Computed values

diamond cubic Si [Fd-3m], Fe on Si's site, charge +1, spin 3/2, about Cs symmetry, nucleus: Si with 4 Si at 2.35 to 2.38 Å, 3.92 Å from the atom with the most spin
functional: DD-PBE0 on HSE06 geometries
remark: not fully relaxed; may be spin-contaminated; not a gapped ground state in this method; sensitive to the k-mesh; the isotropic part lacks core polarization
²⁹Si isotropic hyperfine coupling constant: -6.49 MHz
anisotropic part b of the silicon-29 hyperfine interaction (where A∥ = a + 2b): -0.81 MHz